Computed values

1. Fe5Pb2O9 (#8): r2SCAN+U atomic volume 14.3 Å³ per atom
2. Tl2CaAs2 (#166): r2SCAN+rVV10 atomic volume 28.0 Å³ per atom
3. Fe3K2CsF12 (#51): r2SCAN+U atomic volume 15.6 Å³ per atom
4. CuSrNaC4 (#160): DFT (r2SCAN) atomic volume 20.3 Å³ per atom